Computed values

- PdAgZn (I4mm): PBEsol V/N 15 Å3/atom
- Sr2PtAl (R3m), -2% axial strain in the [11-20] direction: r²SCAN (remark: without LO-TO splitting) maximum zone-center phonon frequency (no LO-TO splitting) 304 1/cm
- SnTe2 (P-3m1): LDA V/N 30 Å3/atom
- Ga3GeCN3 (Pm): HSE12 calculated Eg (direct) 3.645 eV
- In2Al5As6Sb (R3m), ε_biax = -2.25% in the (0001) plane, all other strains zero: r²SCAN min. optical phonon freq. at Γ (imag. as negative) 26.52 1/cm
- MnFePt2Ni8 (C2/m): PBEsol V/N 11 Å3/atom
- Ba3CaIr2Ag2N2 (Fmmm): r²SCAN V/N 24 Å3/atom
- Ti2Co (I4/mmm): OFR2 mean density of states in a window of roughly ±0.2 eV centred on EF 0.805 states/eV per atom, mean Fermi speed 3.227 10⁵ m/s, spin polarisation near the Fermi level -1.44 %, largest on-site spin moment 0.792 μB